First-principles data

At the HSE06 hybrid DFT level, $\mathrm{Zn_{In}}$ in InMgZr$_2$ in No. 123 (substitution level 1/8) shows a N(E) within ~0.4 eV of E$_F$ of 0.665 states/eV per atom. According to r2SCAN meta-GGA, Re substituting for Pt in A15 Cr3Pt in Pm-3n (25% Re) has a N(E) within ~0.4 eV of E$_F$ of 1.195 states/eV per atom. According to MVS, Ti2Co3Ni in R-3m (remark: doubtful: the cells may be in different spin or electronic states, so their differences needn't come from the stated change) has a N(E) within ~0.4 eV of E$_F$ of 1.355 states/eV per atom. According to r2SCAN meta-GGA, ScRh₂CoB in P4/mmm has a N(E) within ~0.4 eV of E$_F$ of 0.294 states/eV per atom, a spin polarization ratio near the Fermi energy of -65.93 % and a highest spin magnetic moment among all atomic sites of 1.198 Bohr magnetons. According to rVV10, $\mathrm{As_{Te}}$ (site 4 of 4) in HfS$_2$SnTe$_2$ in No. 156 (substitution level 1/12) has a N(E) within ~0.4 eV of E$_F$ of 0.372 states/eV per atom. At the r2SCAN meta-GGA level, AsBiGa$_3$InSb$_2$ in No. 42 shows a N(E) within ~0.4 eV of E$_F$ of 0.056 states/eV per atom and a mixing energy relative to InGa$_3$AsSb$_3$ and InGa$_3$AsBi$_3$ in the Pmm2 structure of 3.344 meV/atom. At the GGA-PBEsol level, $\mathrm{Cu_{i}}^{0}$ in CSi$_4$ in No. 44 (supercell of 30 atoms) shows a N(E) within ~0.4 eV of E$_F$ of 0.142 states/eV per atom. At the BEEF-vdW level, K$_3$Mn$_2$O$_8$ in No. 166 shows a N(E) within ~0.4 eV of E$_F$ of 0.452 states/eV per atom, a spin polarization ratio near the Fermi energy of 65.78 % and a highest spin magnetic moment among all atomic sites of 0.413 Bohr magnetons. At the HSE06 hybrid DFT level, a neutral H interstitial in Zr7C2N5 in C2/m (42-atom cell) shows a N(E) within ~0.4 eV of E$_F$ of 0.241 states/eV per atom. According to vdW-DF-C09, SnTi$_2$ in No. 194 has a N(E) within ~0.4 eV of E$_F$ of 0.921 states/eV per atom. At the AM05 level, $\mathrm{Ge_{Al}}$ (12-fold site) in Al$_3$C in No. 166 (substitution level 1/21) shows a N(E) within ~0.4 eV of E$_F$ of 0.229 states/eV per atom. At the optB88-vdW level, AlRuZr in No. 157 shows a N(E) within ~0.4 eV of E$_F$ of 0.691 states/eV per atom. At the HSE06 hybrid DFT level, Nb$_8$Rh in No. 139 shows a N(E) within ~0.4 eV of E$_F$ of 0.723 states/eV per atom. At the HSE06 hybrid DFT level, $\mathrm{Sb_{Se}}$ in AuSeTl in No. 12 (substitution level 1/12) shows a N(E) within ~0.4 eV of E$_F$ of 0.093 states/eV per atom. According to r2SCAN meta-GGA, $\mathrm{Ru_{Pu}}^{0}$ in PuRu$_2$ in No. 227 (supercell of 24 atoms) (remark: doubtful) has a N(E) within ~0.4 eV of E$_F$ of 1.396 states/eV per atom, a spin polarization ratio near the Fermi energy of 51.82 %, a net spin magnetisation per cell of 22.67 Bohr magnetons and a highest spin magnetic moment among all atomic sites of 4.916 Bohr magnetons. According to DFT-LDA, $\mathrm{Va_{Mn}}^{0}$ in MnTiV$_2$ in No. 71 (supercell of 36 atoms) has a N(E) within ~0.4 eV of E$_F$ of 1.094 states/eV per atom.